DFT results

formula  space group  system  theory  remark  result
AgBaPO4  P-42c  -  DFT (PBEsol)  -  photon energy at which the absorption coefficient reaches 10 μm⁻¹ 5.436 eV; power reflection coefficient at 589 nm 8.067 %; index of refraction at 589 nm 1.793; extinction coefficient at 589 nm 0.000; index of refraction at 193 nm 2.143; extinction coefficient at 193 nm 0.594
TaCdNO2  P4mm  -  SevenNet-l3i5 (machine-learned potential)  without LO-TO splitting  highest optical phonon frequency at Γ 807 1/cm
Hf5Cr2N3  R-3m  -  DFT (PBEsol)  -  net spin moment 0.4 μB per atom
MoZnO4  C2/c  -  rVV10  -  lowest zone-center optical phonon frequency (negative if imaginary) 63.81 1/cm
ScNb4Fe5  P4/mmm  -1.2% uniaxial strain along [100]  DFT (PBEsol)  -  cell volume per atom 14 A^3/atom
Pb5Se5S  C2/m  -  GFN1-xTB (tight binding)  -  cell volume per atom 26 A^3/atom
skippenite (Bi2Se2Te)  R-3m  +2.4% uniaxial strain along [0001]  DFT-LDA  -  median optical excitation energy 2.209 eV; harmonic mean of the directional hole effective masses 0.703 mₑ
Sn4PtIrCaSr  Amm2  -  r2SCAN meta-GGA  -  lattice parameter a 7.646 Å; length of lattice vector b 4.372 Å; cell parameter along the c axis 11.31 Å; volumetric mass density 8.696 g/cm³; mean distance to the closest neighbouring atom 2.844 Å; minimum first-shell distance around Sr 3.130 Å
Mo3W5  Im-3m  -  HSE03+SOC  -  cell volume per atom 16 A^3/atom
Co5Pt6Si  Cmmm  -  PET-OMat-S (machine-learned potential)  without LO-TO splitting  highest optical phonon frequency at Γ 272 1/cm
CuPt-ordered GaP0.5As0.5  -  pressurized to 2 GPa  r2SCAN meta-GGA  without LO-TO splitting  highest optical phonon frequency at Γ 368 1/cm
Hg2Zn5S5Se2  R3m  -  r2SCAN meta-GGA  -  E_f -0.7 eV/atom